Computed values

Q: What does ωB97X-D3(BJ) give for the gas-phase abstraction Ni(tmeda)Cl2 + NH2 → Ni(CH3N(CH2)CH2CH2N(CH3)CH3)Cl2 + NH3 (tmeda: tetramethylethylenediamine) (remark: spin-contaminated)?
A: The Hirshfeld charge of Ni in the first product is 0.20 e.